r2SCAN+rVV10 gives antipolar orthorhombic (Pbca) HfO2 with Ba on 6.25% of the cation sites and Mo on 6.25% of the cation sites (stress-free, one quasi-random Hf28Ba2Mo2O64 cell) an effective CN of Ba of 7.1, a mean Ba bond length of 2.497 angstrom, an effective CN of Hf of 6.6, a mean Hf bond length of 2.134 angstrom, an effective CN of Mo of 6.3 and a mean Mo bond length of 1.975 angstrom.
r2SCAN+rVV10 gives (Ba, W) co-doped monoclinic HfO2 (P21/c) with 6.25% Ba and 6.25% W on the cation sites (stress-free, one quasi-random Hf28Ba2W2O64 cell) an effective CN of Ba of 6.5, a mean Ba bond length of 2.498 angstrom, an effective CN of Hf of 6.3, a mean Hf bond length of 2.116 angstrom, an effective CN of W of 5.5 and a mean W bond length of 1.913 angstrom.